Computed values

Q: What does mBEEF give for a Sn-for-Al substitution (Sn(Al)) (site 1 of 3) in La2PdCu3Al4 intermetallic (P-4m2) (1 out of 16) (remark: doubtful: it includes the strain energy of another functional's geometry)?
A: The substitutional energy is -0.29 eV.

Q: What does HSE06 give for the (10-10) surface of Au2In6Sn intermetallic (P-3m1) (12.1 Å thin film)?
A: The workfunction is 4.04 eV.